DFT results

Calculations on VAu (P2_1/m, monoclinic) with optB88-vdW (remark: doubtful: it includes the strain energy of another functional's geometry) yield a formation energy per atom of -0.02 eV/atom.
With PET-OMat-S (machine-learned potential), we obtain for Zr3CoAu5Al3 (Imm2) a formation energy per atom of -0.55 eV/atom.
With optB88-vdW, we obtain for ScCuOS (R-3m) (remark: doubtful: it includes the strain energy of another functional's geometry) a formation energy per atom of -2.13 eV/atom.
Calculations on K2SnNbO6 (Fm-3m, cubic) with rSCAN (remark: doubtful: it includes the strain energy of another functional's geometry) yield a formation energy per atom of -2.19 eV/atom.